First-principles data

Crystal, Symmetry, Case, Theory, Remark, Electron affinity [eV], measured
SnSe, -, nanosheet, DFT-PBEsol, -, 3.49, -
Ga3PAs2(010) slab, Imm2, d_slab = 17.8 Å, DFT (LDA), -, 4.18, -
BiScSeTe2, -, "neutral vacant tellurium site (next to 1 Bi and 2 Sc) in a sheet, 20-atom supercell", DFT-HSE06, doubtful, 4.45, -
ordered Si0.5Ge0.5(11-20) slab, P3m1, 4.0-Å-thick slab passivated with hydrogen, DFT (LDA), -, 3.05, -
Pb2TeS, P4/mmm, "(110) surface, 12.6 Å film", DFT-r2SCAN, -, 3.78, -
CsRbI2, R-3m, "(11-20) surface, 10.8 Å film", HSE06@PBE, -, 1.59, -
SiO2, I41/amd, "(100) surface, 7.1 Å film", DFT-PBEsol, -, 2.93, SiO2 (amorphous): electron affinity 0.9 eV (298 K)
chalcopyrite CuInS2(110) slab, -, d_slab = 7.9 Å, DFT-PBE, -, 4.42, "CuInS2 (chalcopyrite, I-42d): electron affinity 4.04 eV"
BN, P-6m2, "nanosheet, 4-layer", DFT-PBE, doubtful, 1.50, "BN (cubic, F-43m): electron affinity -0.3 eV"
CdGeBrCl5, -, nanosheet, DFT-r2SCAN, doubtful, 4.94, -
Janus SnSSe, -, "nanosheet, 5-layer", DFT (LDA), doubtful, 6.27, -
LiAsSe2(010) slab, Cc, d_slab = 10.8 Å, DFT-PBE, -, 4.26, -
rock-salt ZnO(001) slab, -, d_slab = 4.3 Å, MS2, -, 4.36, ZnO (P63mc): electron affinity 4.35 eV (approximate)
ordered In0.5Al0.5As0.5Sb0.5(11-20) slab, R3m, d_slab = 4.4 Å, DFT-PBE, -, 3.69, -
BiSbTe3, P21/m, "nanosheet, 2-layer", HSEsol, -, 4.39, -
SnS2, -, nanosheet, PBEsol+D3, -, 5.33, -